DFT results

With rSCAN, we obtain for Cs$_2$PtC$_2$ [P$\bar{3}$m1] (remark: doubtful) a direction-averaged hole mass m$_h$ (harmonic mean) of 0.367 m₀.

Calculations on ScGaInN$_3$ [Pm] ((1,1) superlattice) with PBE yield a cell volume per atom of 14.3 Å³/atom.